Calculated properties

[optPBE-vdW] La4AuAg2In (space group R-3m), Tl substituting for In, 1 in 4: density of states within about 0.4 eV of the Fermi energy = 0.996 states/eV per atom
[SCAN+rVV10] hexagonal WO3 (space group P6/mmm), Mn substituting for W, 16.7% Mn (remark: doubtful: the moment doesn't fit the electron count, so bands are partly filled on this k-mesh): computed maximum bandgap in the neighbourhood of the Fermi energy = 0.597 eV, computed energy gap between occupied and unoccupied states = 0.000 eV; vs measured: WO3 (hexagonal, P6/mmm): optical gap 3.17 eV (nanostructure, hydrothermal nanosheet film grown with 20% ethanol, UV-Vis Tauc plot)
[PBEsol] InCuMg4 (space group C2/c): lowest q = 0 optical phonon frequency ν_opt (minus sign if imaginary) = 47.46 cm^-1
[PET-MAD-S 1.6 (machine-learned potential)] Sc3Te2S2 (space group P-1), point defect P_S, 1-in-10 replacement: substitution energy E_sub = 0.98 eV
[PBEsol] KCr3O8 (space group P-1), neutral O vacancy (site 1 of 3), 36-atom cell (remark: doubtful: it relaxed to a cell whose proportions differ from the given one's by over 8%): net spin magnetic moment per cell = 11 μB, maximum atom-resolved spin moment = 2.162 μB
[HSE06] CdI2, Br substituting for I in a sheet, 1 in 24: computed maximum bandgap in the neighbourhood of the Fermi energy = 3.467 eV, computed energy gap between occupied and unoccupied states = 3.467 eV
[PBEsol] delta-Al3Pd2 (space group P-3m1), (11-20)-oriented surface, 8.4 Å thick (remark: doubtful: the k-mesh, or the interpolation on it, may be too coarse): density of states within about 0.2 eV of the Fermi energy = 0.391 states/eV per atom
[optB88-vdW] ordered WSi1.5Ge0.5 (space group Amm2), (0 1 0)-oriented surface, 4.6 Å thick (remark: doubtful): density of states within about 0.2 eV of the Fermi energy = 0.719 states/eV per atom